Computed values

At the r2SCAN+rVV10 level, scandium-doped wurtzite GaN (33.3% of cation sites) (no applied stress, one SQS realization with cell contents Ga$_{32}$Sc$_{16}$N$_{48}$) (remark: not checked against measurements) shows a static permittivity perpendicular to c (at fixed strain) of 10.64 and a static permittivity along c (at fixed strain) of 13.15. According to transition-state theory on optB88-vdW//r2SCAN+rVV10, the reaction O-[C4H12NSi]* + WCl5 → O-WCl4* + [C4H12NSi]Cl at a full inhibitor layer of bis(dimethylamino)dimethylsilane (bound by SiMe2(NMe2)2 + H* → SiC4H12N* + C2H7N; 1.8 per nm²) on amorphous Al$_{2}$O$_{3}$ film surface with an areal OH density of 7.2/nm² (A = 1.11 nm², P = 10 Pa) (remark: not checked against measurements; from a constrained structure, not a true saddle; one patch of a glass that a learned potential made; the slab has a lower form; the true top may be higher; with estimated vibrations) has a log10 of the net rate per site in s⁻¹, ignoring competing reactions (250 °C) of 3.1, a log10 of the net rate per site in s⁻¹, ignoring competing reactions (400 °C) of 2.2 and a log10 of the net rate per site in s⁻¹, ignoring competing reactions (550 °C) of 1.6. According to DFT-r2SCAN, a pair made of C at a substitutional site and As at a substitutional site (C$_{Si}$–As$_{Si}$) in silicon (Si) (charge -1, C3v symmetry, atom: the defect's C, with 3 Si as neighbours) has an on-site force constant (stiffest axis, with all other atoms held) of 22.9 eV/Å², an on-site force constant (middle axis, with all other atoms held) of 21.9 eV/Å² and an on-site force constant (softest axis, with all other atoms held) of 4.10 eV/Å². At the DFT-r2SCAN level, an interstitial N2 molecule in amorphous InGaZnO4 (at a site beside a void where it rests at charge 0 as an N2 molecule, with N bonded to no metal, and N bonded to no metal, Fermi level at the conduction band minimum, against N2 gas) (remark: a learned potential made the glass; not checked against measurements; without dispersion; one site in one model) shows a formation energy (charge 0) of -0.01 eV. According to DFT-r2SCAN, Li at the Mo position (Li$_{Mo}$) in molybdenum disilicide (MoSi$_{2}$) (I4/mmm) has a Bader charge of Li of 0.84 e, a magnetic moment of Li of 0.0 μB, a relaxation volume of 1.2 Å³, a shortest Li-Si distance of 2.62 Å and a shortest Li-Mo distance of 3.19 Å. At the r2SCAN+rVV10 level, isopropanol adsorbed on model SiOCH: methylated a-SiO$_{2}$, 2.8 Si-CH$_{3}$ nm⁻², 1.4 OH nm⁻² (1.45 nm² periodic slab model) (remark: one patch of a glass that a learned potential made; the slab may have a lower form) shows a change in the cell's dipole moment on adsorption (positive if its positive end points outward) of 0.04 e Å, a zero-point correction to the adsorption energy of 0.06 eV and a harmonic entropy of adsorption (250 °C, 1 bar) of -167 J/(mol K). According to transition-state theory on ωB97M-V//r2SCAN+rVV10 with a CCSD(T) cluster correction, the reaction AlCH3(g) + H* → AlH(CH3)* (insertion in a surface bond) at a surface Si atom at a step's edge on bilayer-stepped 4H-SiC(000-1):H surface (2.62 nm² simulation cell) (remark: not checked against measurements) has a log10 of the rate of crossing the barrier in s⁻¹ (from the gas at 1 Torr, per free site, 1100 °C) of -1.4, a log10 of the rate of crossing the barrier in s⁻¹ (from the gas at 1 Torr, per free site, 1350 °C) of -0.7, a log10 of the rate of crossing the barrier in s⁻¹ (from the gas at 1 Torr, per free site, 1600 °C) of -0.2 and a log10 of the rate constant of crossing the barrier in s⁻¹ (from the adsorbed state, 1100 °C) of 6.8. At the ωB97M-V//ωB97X-D3(BJ) level, gaseous CoF3⁻ (anion of: cobalt trifluoride) shows a ground-state spin multiplicity of 4. According to CCSD(T)//PBE0-D3(BJ), the gas-phase reaction Te(nPr)2 → Te(nPr) + nPr has a bond dissociation enthalpy at 298 K of 222.4 kJ/mol. According to RPBE, In2/Cu(100) (most stable structure located, not reacted with the substrate) (remark: the same calculation in r2SCAN+rVV10 missed its lab check) has a binding energy per atom against isolated adatoms (positive if bound) of 0.00 eV, an energy to detach one atom as an isolated adatom of -0.01 eV and a binding energy per atom against free atoms (positive if bound) of 2.29 eV. According to harmonic transition-state theory on r2SCAN+rVV10//rev-vdW-DF2, splitting of chemisorbed CH$_{3}$Cl into adsorbed CH$_{3}$ and a chlorine adatom on Si-terminated C54-type TiSi$_{2}$(111) (remark: the same calculation in rev-vdW-DF2 missed its lab check on barriers) has a log10 of the forward rate constant in s⁻¹ (200 °C) of 2.2, a log10 of the forward rate constant in s⁻¹ (300 °C) of 4.1, a log10 of the forward rate constant in s⁻¹ (400 °C) of 5.4, a log10 of the backward rate constant in s⁻¹ (300 °C, per site at unit coverages) of -7.7 and a log10 of the reaction probability per collision from the gas (300 °C) of -8.4. At the DFT-r2SCAN level, gallium-doped wurtzite AlN (8.33% of cation sites) (no applied stress, one SQS realization with cell contents Al$_{44}$Ga$_{4}$N$_{48}$) (remark: the same calculation in r2SCAN+rVV10 missed its lab check) shows an electromechanical coupling kt² of 5.6 %.